Computed values

We ran PBEsol on tetragonal intermetallic NbV2Au3 (P4/mmm, tetragonal) (remark: without LO-TO splitting) and found that its ω_max(Γ) is 232 cm^-1.
When monoclinic lithium magnesium iodide Li2MgI4 (C2/m, monoclinic) is calculated with PET-OMat-S (machine-learned potential) (remark: without LO-TO splitting), the ω_max(Γ) is 304 cm^-1.
We ran PET-MAD-S 1.6 (machine-learned potential) on cubic intermetallic Sc2CuPd (Fm-3m, cubic) (remark: without LO-TO splitting) and found that its ω_max(Γ) is 235 cm^-1.
When tetragonal copper indium gallium telluride Cu2InGaTe4 (I-4, tetragonal) ((110) biaxial strain, ε = +0.75%) is calculated with PBEsol (remark: without LO-TO splitting), the ω_max(Γ) is 193 cm^-1.
When rhombohedral radium platinum bromide RaPtBr6 (R-3m, rhombohedral) is calculated with SOGGA (remark: without LO-TO splitting), the ω_max(Γ) is 224 cm^-1.
When tetragonal intermetallic SrHg2Mg2 (I4/mmm, tetragonal) is calculated with HSE12s (remark: without LO-TO splitting), the ω_max(Γ) is 229 cm^-1.
We ran MACE-MPA-0 (machine-learned potential) on orthorhombic intermetallic YPt2Cu3 (Imm2, orthorhombic) (remark: without LO-TO splitting) and found that its ω_max(Γ) is 273 cm^-1.
We ran LDA on cubic intermetallic Au3Rh (Pm-3m, cubic) (remark: without LO-TO splitting) and found that its ω_max(Γ) is 196 cm^-1.
We ran PET-OMat-S (machine-learned potential) on Ba3Sb2O8 (R-3m) (-2.4% biaxial strain in the (0001) plane) (remark: without LO-TO splitting) and found that its ω_max(Γ) is 745 cm^-1.
We ran MACE-MPA-0 (machine-learned potential) on cubic intermetallic MgNiAgIn (F-43m, cubic) (remark: without LO-TO splitting) and found that its ω_max(Γ) is 219 cm^-1.
When rhombohedral zirconium niobium molybdenum carbide Zr2NbMoC3 (R3m, rhombohedral) is calculated with PBEsol (remark: without LO-TO splitting), the ω_max(Γ) is 663 cm^-1.
When rhombohedral Cd2Zn3S2Se3 (R3m, rhombohedral) ((11-20) biaxial strain, ε = +2%) is calculated with PET-OMAD-S (machine-learned potential) (remark: without LO-TO splitting), the ω_max(Γ) is 309 cm^-1.